DFT results

| Compound | Space group | Case | Functional | Remark | Bulk modulus B [GPa] | experiment |
|---|---|---|---|---|---|---|
| CdSnO₂ | I4mm | - | PBE+D3(BJ) | - | 80 | - |
| Pt3TeO6 | R3 | - | CHGNet 0.3.0 (machine-learned potential) | doubtful: it relaxed to a cell whose proportions differ from the given one's by over 8% | 41 | - |
| Sc3GaN4 | P4/mmm | on the lattice of Sc3InN4 | SevenNet-0 (machine-learned potential) | - | 162 | - |
| Cd2Bi2O7 | Fd-3m | - | MACE-MPA-0 (machine-learned potential) | - | 103 | - |
| Al₂AsSb | P4̄m2 | on the lattice of Ga2AsSb | PBE+D3 | - | 59 | - |
| GaAlNP | Cm | - | MACE-MPA-0 (machine-learned potential) | - | 105 | - |
| TlCuO | Pmmm | - | MACE-MPA-0 (machine-learned potential) | - | 45 | - |
| CsGaF₄ | I4̄m2 | - | DFT (PBEsol) | - | 17 | - |
| ZnSiO₃ | Pnma | - | SevenNet-0 (machine-learned potential) | - | 225 | ZnSiO3 (high-pressure P21/c clinopyroxene): bulk modulus 68 GPa (high-pressure phase, K0 referred to zero pressure) |
| Li₂AgIn | Fm3̄m | - | PET-OMAD-S (machine-learned potential) | - | 42 | - |
| CoCu2Al | R3m | - | MACE-MPA-0 (machine-learned potential) | - | 132 | - |
| Ga₃P₂Sb | P3m1 | on the lattice of In3P2Sb | DFT-LDA | - | 21 | - |
| HfS₂ | P6₃mc | - | optB88-vdW | - | 41 | HfS2 (P-3m1): bulk modulus 31.9 GPa |
| CdAl₇ | P4/mmm | - | PET-OMat-S (machine-learned potential) | - | 70 | - |
| WMoRu6 | P-6m2 | - | MACE-MPA-0 (machine-learned potential) | - | 323 | - |
| Nb | - | - | GFN1-xTB (tight binding) | - | 101 | bulk modulus 170 GPa (polycrystal, 293 K) |
| Mg₄CdO₅ | Immm | - | SevenNet-l3i5+D3(BJ) (machine-learned potential) | - | 155 | - |
| TaNbN₂ | Pmma | - | DFT (PBEsol) | - | 353 | - |
| In₂PAs | F4̄3m | - | GFN1-xTB (tight binding) | - | 60 | - |
| PtAu | R3̄m | - | DFT (PBEsol) | - | 229 | - |
| In₄P₃As | Pm | - | PET-MAD-S 1.6+D3(BJ) (machine-learned potential) | - | 65 | - |
| AlTa₃Co₈ | P3m1 | - | MACE-MPA-0 (machine-learned potential) | - | 213 | - |
| InBAs₂ | P4̄m2 | - | DFT (r2SCAN) | - | 83 | - |
| CoNiSnSi | P4mm | - | PET-OMat-S (machine-learned potential) | - | 134 | - |